DFT results

formula, symmetry, theory, result
C26H34Cl2N6O4, #2, r²SCAN+rVV10, average volume per atom 9.1 A^3/atom
Ba4CeS6, R-3c, r²SCAN+rVV10, density of states effective mass for electrons 27 m_0; CB effective density of states at 300 K 3.6e+21 per cm³; energy separation to the next conduction band 0.00 eV; valence-band hole effective mass 3.3 m_0; hole DOS mass mdh 4.0 m_0; effective density of states at the valence band edge at 300 K 2e+20 per cm³
YScO2S, #11, r2SCAN, bulk-to-shear modulus ratio 1.90; longitudinal sound velocity 5.95 km/s; speed of sound (transverse waves) 3.31 km/s; average sound speed v_avg 3.68 km/s; Debye temperature TD 429 K; minimum lattice thermal conductivity 1.1 W m⁻¹ K⁻¹
CH3CoNa3O7P2, #11, r²SCAN+rVV10 shifted to the HSE06 gap, static refractive index n(0) 1.55; electronic dielectric constant 2.41; real refractive index (589 nm) 1.56; long-wavelength birefringence 0.027; Δn at 589 nm 0.030; V-number 71